Calculated properties

r²SCAN gives Na6Ba3Zr26N39 (#146) a net magnetization of 0.00 μ_B/atom.

r²SCAN predicts that Gd2VO2Se2(10-17) (#166) (remark: perhaps lowered by a distortion) has a surface energy σ of 0.87 J/m².

r²SCAN gives BiSc3Ti5O16(0 0 1) (#12) an E_ad for H2O adsorption of -0.63 eV.

r²SCAN predicts that Nb4Rh17Te4 (#8) has a volumetric mass density of 10.20 g/cm³, an E_hull (compound itself excluded from the hull) of 17 meV per atom, an atomisation energy per atom of 5.61 eV atom⁻¹ and a N(E_F) of 0.57 per eV per atom.

r²SCAN predicts that LiCoC4O4 (#215) has a formation energy of -0.85 eV atom⁻¹.

r²SCAN gives LiMgZnBeScSe5 (#6) a compression modulus of 56 GPa.

r²SCAN predicts that Hf5Pb2B8 (#187) has a cell volume per atom of 13.2 A^3/atom.

r²SCAN gives Bi5Ir3Mo12O48 (R3) a compression modulus of 30 GPa.